Computed values

crystal & system & theory & remark & result \\
\hline
slab model of the monoclinic Hf$_{0.5}$Zr$_{0.5}$O$_2$ (010) surface (P21/c, free-standing, 6 cation layers) & Hf and Zr in alternate planes, with 2 × (O replaced by 2 F) on each face per 27 Å² cell & r2SCAN+rVV10 & not checked against measurements & absolute vacuum-level difference between the two surfaces 0.83 eV; IE shift vs. bare film (from bulk E$_v$, avg. of both faces) 0.47 eV \\
free-standing (10$\bar{1}$0) film of 4 cation layers cut from hexagonal (P-3m1) La$_2$O$_3$ & indexed on a 3.9 × 3.9 × 6.1 Å cell, 2×1 cell, with 2 H2O taken up on each face per 48 Å² cell & r2SCAN on r2SCAN+rVV10 geometries & not checked against measurements; sensitive to the arrangement of H & absolute vacuum-level difference between the two surfaces 0.22 eV \\